First-principles data

orthorhombic BaCaMgSbP (Cmc2_1) / HSE06 + SOC / S_undoped(600 K): -305 μV K⁻¹ / S_undoped(900 K): -222 μV K⁻¹
tetragonal La2Cu2O2TeSe (P4mm) / r²SCAN (remark: without LO-TO splitting) / maximum zone-center phonon frequency (no LO-TO splitting): 426 cm-1
orthorhombic holmium scandate (HoScO3) (Pnma), n-type carriers / r2SCAN + SOC / thermopower S with 1e+18 carriers/cm³ at 600 K: -825 μV K⁻¹ / thermopower S with 1e+19 carriers/cm³ at 600 K: -627 μV K⁻¹ / thermopower S with 1e+20 carriers/cm³ at 600 K: -429 μV K⁻¹ / thermopower S with 1e+21 carriers/cm³ at 600 K: -240 μV K⁻¹
tetragonal TiGeSb (P4/nmm) / r²SCAN / pressure dependence ∂νi/∂P of the highest-frequency vibration: 4.6 cm-1/GPa / γi of the highest-frequency mode: 1.88 / minimum phonon Gruneisen parameter with a low-frequency cutoff of 50 cm-1: 1.5 / bulk modulus: 107 GPa
NaSi3BO8 (P-1) / r²SCAN / ion-clamped dielectric constant: 2.46 / ε_ion: 3.29 / refractive index (RI): 1.57 / double refraction: 0.014 / reflectivity below the band gap: 0.049 / electronic polarisability: 11.5 Å³ per formula unit; vs measured: refractive index 1.573 (reedmergnerite, single crystal, at 589 nm, greatest principal value)
orthorhombic titanium oxyfluoride (TiOF2) (C222_1) / r2SCAN and r2SCAN+rVV10 / largest linear electro-optic coefficient: 0.95 pm/V / (n³r)_max: 7.27 pm/V / max. EO figure of merit n³r/εr (εr parallel to the field): 0.94 pm/V
tetragonal Zn2SnSiAs4 (I-42m), hole transport / HSE06 + SOC / peak thermoelectric power factor per relaxation time at room temperature: 8.5 ×10¹⁰ W/(m K² s) / peak thermoelectric power factor per relaxation time at 600 K: 33 ×10¹⁰ W/(m K² s) / peak thermoelectric power factor per relaxation time at 900 K: 68 ×10¹⁰ W/(m K² s)
tetragonal BeCdGe2As4 (I-4) / HSE06 + SOC / Seebeck coefficient along a at zero doping and T = 600 K: -264 μV K⁻¹ / Seebeck coefficient along a at zero doping and T = 900 K: -189 μV K⁻¹ / thermopower S (undoped, c direction, 600 K): -154 μV K⁻¹ / thermopower S (undoped, c direction, 900 K): -52 μV K⁻¹
monoclinic Ba2MoO3F4 (Cc) / r²SCAN (remark: signs depend on the cell's orientation) / piezoelectric polarisation per unit strain, e31: 0.25 C m⁻² / piezoelectric polarisation per unit strain, e32: -0.03 C m⁻² / piezoelectric polarisation per unit strain, e33: 0.93 C m⁻² / piezoelectric polarisation per unit strain, e35: -0.64 C m⁻²
CsPSeS2 (Immm) / r2SCAN+rVV10 (remark: without LO-TO splitting) / maximum zone-center phonon frequency (no LO-TO splitting): 655 cm-1
triclinic CaSn2F6 (P-1), n-type carriers / r2SCAN + SOC / thermopower S with 1e+18 carriers/cm³ at 600 K: -652 μV K⁻¹ / thermopower S with 1e+19 carriers/cm³ at 600 K: -454 μV K⁻¹ / thermopower S with 1e+20 carriers/cm³ at 600 K: -262 μV K⁻¹ / thermopower S with 1e+21 carriers/cm³ at 600 K: -110 μV K⁻¹
Ca3SnF2 (Cmcm) / r2SCAN + SOC (remark: The undoped crystal's own electrons and holes change the coefficient by 10 μV/K or more up to 10¹⁸ per cm³ at 900 K, and the second set's often at heavier doping and lower temperature too. Those values hang on the gap, and on giving electrons and holes the same relaxation time. r2SCAN usually makes a gap too narrow. HSE06 gives these bands a gap of 1.39 eV) / intrinsic carrier density at 600 K: 1.8e+15 per cm³ / intrinsic carrier density at 900 K: 2.1e+17 per cm³